DFT results

| formula | symmetry | system | theory | result |
|---|---|---|---|---|
| Rb2NaZrOF5 | I4mm | - | AM05 | calculated largest eigenvalue gap in the neighborhood of the Fermi level 5.110 eV; calculated electronic gap between occupied and empty levels 5.110 eV |
| (11-20) ordered In0.2Ga0.8P0.2As0.8 surface | R3m | 8.1 Å film | r²SCAN+D3(BJ)-ATM | calculated bandgap energy 1.4 eV |